Computed values

Formula & Symmetry & Case & Theory & Calculated smallest direct gap [eV] & expt. \\
\hline
cubic LiTaOsGe & F-43m & keeping the LiTaOsSi lattice & WC & 1.644 & - \\
InGa3Te3S & P3m1 & at 2 GPa & PBEsol+D3 & 0.397 & - \\
orthorhombic AlNbO4 & Cmmm & +2% equibiaxial strain in (100) & r2SCAN+rVV10 & 2.090 & - \\
orthorhombic Ca3ZnO4 & Cmmm & under uniaxial strain of -2.4% in the [001] direction, other dimensions fixed & DFT (r2SCAN) & 3.852 & - \\
CdZnSeTe & R3m & - & DFT (r2SCAN) & 1.170 & - \\
tetragonal LaBi2O4I & P4/mmm & - & hybrid DFT (HSE06) & 2.425 & - \\
C & Fd-3m & +1.5% biaxial strain in the (110) plane & GFN1-xTB (tight binding) & 5.598 & unstrained C (diamond, Fd-3m): smallest direct gap 7.4 eV (300 K) \\
tetragonal NaBe4As3 & P4/mmm & - & hybrid DFT (HSE06) & 1.626 & - \\